| Crystal | Space group | experimental value | Theory | r2SCAN-calculated K_Reuss at 300 K [GPa] |
|---|---|---|---|---|
| griceite (LiF) | - | bulk modulus = 66.5 GPa (powder, equation-of-state fit, energy-dispersive X-ray diffraction) | r2SCAN, Reuss's bound at 300 K | 66.4 |
| RbOH | Cmc21 | - | r2SCAN+rVV10, Reuss's bound at 300 K | 23.3 |
| NaNbSe₂ | P6₃/mmc | - | r2SCAN+rVV10, Reuss's bound at 300 K | 67 |
| Sr(OH)₂ | Pnma | - | r2SCAN+rVV10, Reuss's bound at 300 K | 41.6 |
| BaCu₂TiSe₄ | P2/c | - | r2SCAN, Reuss's bound at 300 K | 34.4 |
| LiAuF₆ | R3̄ | - | r2SCAN, Reuss's bound at 300 K | 16 |
| cubic K₂LiAlF₆ | Fm3̄m | - | r2SCAN, Reuss's bound at 300 K | 49 |
| Sc₂CuHg | Fm3̄m | - | r2SCAN, Reuss's bound at 300 K | 88 |
| rock-salt BaO | Fm-3m | bulk modulus = 68.5 GPa | r2SCAN, Reuss's bound at 300 K | 71.5 |